Calculated properties

1. chalcopyrite CdSiAs2 (space group I-42d): DD-r2SCANH with spin-orbit coupling excess of the least direct gap over the band gap by DD-r2SCANH 0.00 eV
2. BiGaS₃ (space group P2₁/m): DD-r2SCANH with spin-orbit coupling excess of the least direct gap over the band gap by DD-r2SCANH 0.35 eV
3. BeGe₂N₄Zn (space group I-4): DD-r2SCANH with spin-orbit coupling excess of the least direct gap over the band gap by DD-r2SCANH 0.00 eV
4. double perovskite Ba2YSbO6 (space group Fm-3m): DD-r2SCANH with spin-orbit coupling excess of the least direct gap over the band gap by DD-r2SCANH 0.00 eV
5. O₈P₂ScY (space group I-4m2): DD-r2SCANH with spin-orbit coupling excess of the least direct gap over the band gap by DD-r2SCANH 0.20 eV
6. AcGaO₃ (space group Pm-3m): DD-r2SCANH with spin-orbit coupling excess of the least direct gap over the band gap by DD-r2SCANH 0.00 eV
7. AsCs₄H (space group C2/c): DD-r2SCANH with spin-orbit coupling excess of the least direct gap over the band gap by DD-r2SCANH 0.06 eV
8. chalcopyrite GaLiTe₂: DD-r2SCANH with spin-orbit coupling excess of the least direct gap over the band gap by DD-r2SCANH 0.13 eV